formula & system & theory & remark & result \\
\hline
reaction Ti(CH3)2(Cp)* → Ti(CH3)2* + (Cp)* on Si/Ti-terminated Ti5Si3(0001) & - & RPBE//rev-vdW-DF2 & the program warned about an electronic state; the saddle has no imaginary mode on a rigid slab; the barrier may be far too high, as the path may not begin at the reactant's lowest pose; an earlier saddle may be higher & activation barrier relative to the adsorbed reactant 0.70 eV \\
Al(CH3)3Cl* → Al(CH3)2Cl* + CH3* on aluminum-terminated D0₂₃-phase ZrAl3(110) & - & r2SCAN+rVV10//rev-vdW-DF2 & the same calculation in rev-vdW-DF2 missed its lab check & activation barrier relative to the adsorbed reactant 0.43 eV \\
reaction Al(dmap)I2* → AlI2* + dmap* on Al/Cu-terminated θ-CuAl2(101) & dmap: 1-dimethylamino-2-propoxide & r2SCAN+rVV10//rev-vdW-DF2 & the same calculation in rev-vdW-DF2 missed its lab check; an earlier saddle may be higher & activation barrier relative to the adsorbed reactant 1.07 eV; apparent activation barrier, referenced to the gas-phase reactant -0.62 eV \\
reaction SiH2I2* → SiH2I* + I* on Ni-terminated δ-Ni2Si(100) (axes b < a < c) precovered with 5.7 I per nm² & 1.05 nm² cell & RPBE//rev-vdW-DF2 & an adsorbed state may be short-lived; a lower path, on which other bonds change too, may exist; the reactant is unbound in this method, so this means little & activation barrier relative to the adsorbed reactant 1.06 eV \\
CHCCH* dissociation into CHC* and CH* on the Hf/N-terminated HfN(100) surface & - & RPBE//rev-vdW-DF2 & the saddle is mainly another motion than the bond's breaking & activation barrier relative to the adsorbed reactant 2.49 eV \\
reaction Si(CH3)2(N(CH3)2)* → Si(CH3)(N(CH3)2)* + CH3* on W(110) & - & r2SCAN+rVV10//rev-vdW-DF2 & the same calculation in rev-vdW-DF2 missed its lab check & activation barrier relative to the adsorbed reactant 0.58 eV \\
reaction Ir(hfac)(CO)2* → Ir(CO)2* + hfac* on Ir(111) precovered with 1.2 hfac per nm² & 1.61 nm² cell, hfac: hexafluoroacetylacetonate & rev-vdW-DF2 & this method missed its lab check on clean surfaces' barriers; the barrier may be too high, as the path starts above the reactants' lowest state; DFT didn't follow the whole path & activation barrier relative to the adsorbed reactant 1.35 eV; apparent activation barrier, referenced to the gas-phase reactant -1.49 eV \\
reaction MoCp(CO)2(NO)* → MoCp(CO)2* + NO* on Mo(321) precovered with 10.8 NH per nm² & 1.67 nm² cell & optB88-vdW//rev-vdW-DF2 & the same calculation in rev-vdW-DF2 missed its lab check on clean surfaces' barriers; the surface itself rearranges; an adsorbed state may be short-lived; it may split as it lands; the barrier may be far too high, as the path may not begin at the reactant's lowest pose; only an estimate, as no saddle converged & activation barrier relative to the adsorbed reactant 1.26 eV \\
CH2CHCH* → CHCHCH* + H* on the Si/Ti-terminated C54-TiSi2(131) surface (lattice parameters a < b < c) & - & r2SCAN+rVV10//rev-vdW-DF2 & the same calculation in rev-vdW-DF2 missed its lab check & activation barrier relative to the adsorbed reactant 0.68 eV \\
SiH3N(CH3)2(ads) → N(CH3)2(ads) + SiH3(ads) on Si-terminated MoSi2(112) (tetragonal phase) precovered with 16.9×10¹⁴ Si atoms/cm² & 1.24 nm² cell & rev-vdW-DF2 & this method missed its lab check on clean surfaces' barriers; the surface itself rearranges; the layer has a lower arrangement that the search missed; the layer rearranges into a lower form than its reference & activation barrier relative to the adsorbed reactant 0.46 eV \\
bond-breaking step HCHO* → HCO* + H* on fluorine-precovered rhodium (111), 11.9 F nm⁻² & 1.01 nm² cell & rev-vdW-DF2 & this method missed its lab check on clean surfaces' barriers; the barrier may be too high, as the path starts above the reactants' lowest state; only an estimate, as no saddle converged & activation barrier relative to the adsorbed reactant 1.40 eV; ETS(covered) − ETS(clean), both relative to the gas phase 1.17 eV \\
reaction Ru(C6H6)(chd)* → Ru(chd)* + C6H6* on Al-terminated RuAl(100) precovered with 22.3 Ru per nm² & 1.61 nm² cell, chd: 1,3-cyclohexadiene & r2SCAN+rVV10//rev-vdW-DF2 & the same calculation in rev-vdW-DF2 missed its lab check on clean surfaces' barriers; the surface itself rearranges; may include the slab's own magnetism; an adsorbate's ring lies on the surface, and has nearly left its metal; it may split as it lands; the saddle has no imaginary mode on a rigid slab; the program warned about an electronic state; the search may have missed a lower arrangement of the layer; an earlier saddle may be higher & activation barrier relative to the adsorbed reactant 0.25 eV \\
dissociation of adsorbed Al(dmap)(CH3) into adsorbed Al(CH3) and adsorbed dmap on Al-terminated NiAl(100) & dmap: 1-dimethylamino-2-propoxide & optB88-vdW//rev-vdW-DF2 & the same calculation in rev-vdW-DF2 missed its lab check; the barrier may be far too high, as the path may not begin at the reactant's lowest pose; DFT didn't follow the whole path & activation barrier relative to the adsorbed reactant 0.53 eV \\
splitting of surface-bound MoO2Br2 into adsorbed MoOBr2 and one oxygen adatom on the silicon-terminated (110) face of Mo3Si precovered with 7.4 chlorine atoms per square nanometer & 1.35 nm² cell & rev-vdW-DF2 & this method missed its lab check on clean surfaces' barriers; the layer rearranges into a higher form than its reference, and a lower one may exist; the saddle has no imaginary mode on a rigid slab & activation barrier relative to the adsorbed reactant 0.60 eV \\
CH2NCH* → CH2NC* + H* on Al/Cu-terminated η2-CuAl(001) (axes b < c < a) & - & RPBE//rev-vdW-DF2 & - & activation barrier relative to the adsorbed reactant 1.50 eV \\
splitting of adsorbed SiI3 into adsorbed SiI2 and one iodine adatom on the silicon-terminated (210) face of HfSi (axis lengths b < c < a) & - & optB88-vdW//rev-vdW-DF2 & the same calculation in rev-vdW-DF2 missed its lab check; an adsorbate has partly split; further bonds break past the saddle & activation barrier relative to the adsorbed reactant 0.01 eV \\
surface reaction RhCl2(ads) → RhCl(ads) + Cl(ads) on Al/Rh-terminated RhAl(110) initially covered with 4.9 I adatoms per nm² & 1.01 nm² cell & rev-vdW-DF2 & this method missed its lab check on clean surfaces' barriers; the saddle has no imaginary mode on a rigid slab & activation barrier relative to the adsorbed reactant 0.26 eV; reverse activation barrier from the separately adsorbed products 0.71 eV; ETS(covered) − ETS(clean), both relative to the gas phase 0.87 eV \\
reaction Sc(N(CH3)2)3* → Sc(N(CH3)2)2* + N(CH3)2* on Al/Sc-terminated Al3Sc(111) precovered with 15.3 Al per nm² & 2.03 nm² cell & optB88-vdW//rev-vdW-DF2 & the same calculation in rev-vdW-DF2 missed its lab check on clean surfaces' barriers; the surface itself rearranges; an adsorbed state may be short-lived; only an estimate, as no saddle converged & activation barrier relative to the adsorbed reactant 0.95 eV \\
the reaction Ru(CH2CHCHCH2)(CO)3* → Ru(CO)3* + CH2CHCHCH2* on Ru(0001) & - & optB88-vdW//rev-vdW-DF2 & the same calculation in rev-vdW-DF2 missed its lab check; a ligand is bound by another atom than usual & activation barrier relative to the adsorbed reactant 0.28 eV \\
the reaction Si2H6* → SiH3SiH2* + H* on Si-terminated IrSi(011) (axes b < a < c) precovered with 8.9 Cl per nm² & 1.57 nm² cell & r2SCAN+rVV10//rev-vdW-DF2 & the same calculation in rev-vdW-DF2 missed its lab check on clean surfaces' barriers & activation barrier relative to the adsorbed reactant 0.65 eV; reverse activation barrier from the separately adsorbed products 2.73 eV; apparent activation barrier, referenced to the gas-phase reactant 0.35 eV \\
SiHCl3* → SiCl3* + H* on Ru/Si-terminated CsCl-type RuSi(110) with 7.2 Cl/nm² preadsorbed & 0.97 nm² cell & r2SCAN+rVV10//rev-vdW-DF2 & the same calculation in rev-vdW-DF2 missed its lab check on clean surfaces' barriers; the layer rearranges into a higher form than its reference, and a lower one may exist; a lower path may have been missed; DFT didn't follow the whole path & activation barrier relative to the adsorbed reactant 1.04 eV; apparent activation barrier, referenced to the gas-phase reactant 0.63 eV \\
reaction Ni(CH2CHCH2)(Cp)* → Ni(CH2CHCH)(Cp)* + H* on Ni/Si-terminated NiSi(111) precovered with 1.9 (Cp) per nm² & 1.54 nm² cell & optB88-vdW//rev-vdW-DF2 & the same calculation in rev-vdW-DF2 missed its lab check on clean surfaces' barriers & activation barrier relative to the adsorbed reactant 0.88 eV; apparent activation barrier, referenced to the gas-phase reactant -1.28 eV \\
the reaction H2O* → OH* + H* on Si-terminated tetragonal WSi2(112) precovered with 14.5 O per nm² & 1.24 nm² cell & rev-vdW-DF2 & this method missed its lab check on clean surfaces' barriers; the surface itself rearranges; the layer rearranges into a higher form than its reference, and a lower one may exist; the layer has a lower arrangement that the search missed; may include a further rebuilding of the surface; only an estimate, as no saddle converged & activation barrier relative to the adsorbed reactant 1.44 eV \\
the reaction SiClI* → SiCl* + I* on Co/Si-terminated CoSi2(110) & - & r2SCAN+rVV10//rev-vdW-DF2 & the same calculation in rev-vdW-DF2 missed its lab check & activation barrier relative to the adsorbed reactant 0.29 eV \\
surface reaction SiHCl3* → SiCl3* + H* over ZrSi2(021), Si-terminated, axes c < a < b & - & rev-vdW-DF2 & this method missed its lab check & activation barrier relative to the adsorbed reactant 0.14 eV; apparent activation barrier, referenced to the gas-phase reactant -0.25 eV \\
the reaction SiH3N(CH3)2* → N(CH3)2* + SiH3* on Si-terminated MnP-type RhSi(011) (axes b < a < c) precovered with 12.6 Si per nm² & 1.58 nm² cell & rev-vdW-DF2 & this method missed its lab check on clean surfaces' barriers; the surface itself rearranges; the search may have missed a lower arrangement of the layer; DFT didn't follow the whole path & activation barrier relative to the adsorbed reactant 0.45 eV; reverse activation barrier from the separately adsorbed products 1.02 eV; apparent activation barrier, referenced to the gas-phase reactant -0.38 eV \\
elementary step CH3CH(CH3)OH* + * → CH3C(CH3)OH* + H* on Pt(111) & - & r2SCAN+rVV10//rev-vdW-DF2 & the same calculation in rev-vdW-DF2 missed its lab check; further bonds break past the saddle & activation barrier relative to the adsorbed reactant 0.53 eV; apparent activation barrier, referenced to the gas-phase reactant -0.42 eV \\
reaction TiCpCl3* → TiCl3* + (Cp)* on Al-terminated γ-TiAl(110) precovered with 5.8 C2H5 per nm² & 1.37 nm² cell & rev-vdW-DF2 & this method missed its lab check on clean surfaces' barriers; the surface itself rearranges; the layer rearranges into a higher form than its reference, and a lower one may exist; may include a further rebuilding of the surface; only an estimate, as no saddle converged & activation barrier relative to the adsorbed reactant 3.86 eV; apparent activation barrier, referenced to the gas-phase reactant 3.29 eV \\